Task: estimate the ωB97M(2)//PBE0-D3(BJ) result for the gas-phase reaction Co(allyl)(CO)3 → Co(CO)3 + allyl (remark: not checked against measurements; far from the other functionals).
Answer: BDE at 298 K 382.3 kJ mol⁻¹

Q: What does ωB97M(2)//PBE0-D3(BJ) give for the gas-phase reaction SbCl2(hmds) → SbCl2 + hmds (hmds: bis(trimethylsilyl)amido) (remark: not checked against measurements)?
A: The BDE at 298 K is 318.4 kJ mol⁻¹.